At the ωB97M-V/SMD//B3LYP-D4 level, the aqueous oxidation of the Si-H bond of SiH2(SiH3)-H (a cluster model of silicon) by H2O2 with HCl (3 further explicit waters, etchant at 1 mol/L, its parts already together, one-step oxidation) (remark: this method missed its lab check; probably too high, as this functional overestimates saddles with a long O-O bond) shows a Gibbs energy of the transition state relative to the separated reactants (Si-O forms, H-O forms, Si-H breaks, O-O breaks and H transfer, 25 °C) of 145.0 kJ/mol.
At the r2SCAN-D4/SMD//B3LYP-D4 level, the aqueous oxidation of the Si-Si bond of SiH(SiH3)2-SiH3 (a cluster model of silicon) by H2O2 with HCl (3 further explicit waters, etchant at 1 mol/L, its parts already together, one-step oxidation) (remark: this method missed its lab check) shows a Gibbs energy of the transition state relative to the separated reactants (2 Si-O bonds form, Si-Si breaks, O-O breaks and 2 H transfers, 25 °C) of 96.0 kJ/mol.
At the PBE0-D3(BJ)/SMD//B3LYP-D4 level, the aqueous cleavage of the Ta-O bond of TaO(OH)2-OTaO(OH)2 (a cluster model of Ta2O5) by water (2 further explicit waters, in pure water, hydrolysis) (remark: this method missed its lab check; in ωB97M-V/SMD it lies below a neighboring minimum, so is no barrier from that side; includes the metal's uptake of water; the metal may hold too few waters; forms with a further bridge, which can be much lower, were left out) shows a Gibbs energy of the transition state relative to the separated reactants (Ta-O breaks, 25 °C) of -4.4 kJ/mol.
According to ωB97M-V/C-PCM//B3LYP-D4, Sn(OH)–OSnOH + H2O (aqueous Sn–O cleavage, SnO cluster model) (3 further explicit waters, in pure water, hydrolysis) (remark: this method missed its lab check; no saddle was found, so a constrained structure stands in for it; includes the metal's uptake of water; the metal may hold too few waters; forms with a further bridge, which can be much lower, were left out) has a Gibbs energy of the transition state relative to the separated reactants (Sn-O breaks, 25 °C) of -70.2 kJ/mol.